First-principles data

[r2SCAN+rVV10] ZrS2, sheet, two layers, turned 180°, S over Zr: electron affinity = 5.4 eV
[HSE06@PBE] Sb2SeTe2, 2D slab, two layers, turned 180°, Te over Se (remark: doubtful): electron affinity = 4.7 eV
[r2SCAN] PtSe2, sheet, two layers, turned 180°, Se over a deeper Se (remark: doubtful): electron affinity = 4.5 eV
[PBE+D3(BJ)] PtS2, 2D slab, two layers, turned 180°, S over S: electron affinity = 4.6 eV
[MS2] InS, sheet, two layers, turned 180°, S over S: electron affinity = 4.5 eV
[r2SCAN+D3(BJ)] ordered GaTe0.5Se0.5, 2D slab, two layers, parallel, Te over Se (remark: doubtful): electron affinity = 4.4 eV
[LDA] GaSe, 2D slab, two layers, parallel, Se over Se: electron affinity = 4.1 eV
[PBE+D3(BJ)] SnS2, 2D slab, two layers, parallel, S over Sn: electron affinity = 5.4 eV
[PBE+D3(BJ)] ScBiSe2Te, 2D slab, two layers, parallel, Te over a deeper Se (remark: doubtful): electron affinity = 3.9 eV
[r2SCAN+D3(BJ)] InTe, 2D slab, two layers, parallel, Te over Te: electron affinity = 3.9 eV
[r2SCAN+D3(BJ)] CuI, 2D slab, two layers, turned 180°, I over a hollow: electron affinity = 2.6 eV
[HSE06@PBE] ZrAsBr, 2D slab, two layers, turned 180°, As over Br (remark: doubtful): electron affinity = 3.2 eV